Computed values

Calculations on δ′-Ti2N (+2.25% biaxial strain in the (110) plane) with PET-OMAD-S (machine-learned potential) yield an energy relative to the unstrained cell of 11.02 meV/atom and a mean in-plane stress, positive in tension of 6.083 GPa. Calculations on C2H7N3O2 in P-1 (+1.2% biaxial strain in the (010) plane) with rVV10 yield an energy relative to the unstrained cell of 0.214 meV/atom and a mean in-plane stress, positive in tension of 0.298 GPa.